The (010) surface of ordered Mg0.5Zn1.5Rh (space group P2_1/m) (slab thickness = 4.0 Å) was studied in AM05 (remark: doubtful: it includes the strain energy of another functional's geometry), where its surface energy σ equals 1.78 J m-2.

Within PET-MAD-S 1.6 (machine-learned potential), the (11-20) surface of Mg1 Pb3 S2 Se2 (space group R3m) (slab thickness = 8.2 Å) is found to have a surface energy σ of 0.29 J m-2.

Within r2SCAN+D3(BJ)-ATM+SOC, the (100) surface of Au3 Si2 Sr1 (space group C2/m) (slab thickness = 7.3 Å) (remark: doubtful: it includes the strain energy of another functional's geometry) is found to have a surface energy σ of 0.95 J m-2.

Within DFT (PBEsol), the (001) surface of Ba3 Ca1 Mg1 (space group Cmcm) (slab thickness = 12.5 Å) is found to have a surface energy σ of 0.39 J m-2.

The (100) surface of Al1 Cu5 Ni2 Pt2 (space group C2) (slab thickness = 4.2 Å) was studied in EAM (force field), where its surface energy σ equals 1.90 J m-2.

Within PET-OMat-S (machine-learned potential), the (110) surface of Ge1 Mo1 O4 (space group I4_1md) (slab thickness = 4.5 Å) is found to have a surface energy σ of 1.13 J m-2.

The (10-11) surface of Ag7Cu2 (space group R-3) (8.3 Å film) was studied in PET-OMat-S (machine-learned potential), where its surface energy σ equals 0.92 J m-2.

The (10-10) surface of Mo1 Pd3 (space group R-3m) (slab thickness = 7.9 Å) was studied in HSE06 hybrid DFT (remark: doubtful: it includes the strain energy of another functional's geometry), where its surface energy σ equals 1.91 J m-2.

The (11-20) surface of Cd1 Cl6 K1 Sb1 (space group P312) (slab thickness = 10.3 Å) was studied in MACE-MPA-0 (machine-learned potential), where its surface energy σ equals 0.13 J m-2.

Within DFT (PBEsol), the (001) surface of O2 Ti5 (space group C2/c) (slab thickness = 8.0 Å) is found to have a surface energy σ of 2.28 J m-2.

The (110) surface of Heusler ThAu2In (slab thickness = 10.0 Å) was studied in HSE06 hybrid DFT (remark: doubtful: it includes the strain energy of another functional's geometry), where its surface energy σ equals 1.06 J m-2.

Within DFT-LDA, the (10-10) surface of K4ZnSb2 (space group R-3m) (5.1 Å film) (remark: doubtful: it includes the strain energy of another functional's geometry) is found to have a surface energy σ of 0.29 J m-2.